Simulation summary

Cl substituting for Co at the coincidence interface of B20 CoSi(001) with TiN(001), areal solute density 1/0.77 nm⁻², commensurate 4:9 surface cells, θ = 0°, ε(TiN) = -2.4%, -2.4% / PBEsol (remark: not checked against measurements; an idealized interface, with no sites tried inside the TiN; the interface was relaxed in a higher electronic state; the solute relaxes over 1 Å off that site) / energy change on moving the solute from a substitutional site in bulk CoSi to the most stable segregation site: -3.93 eV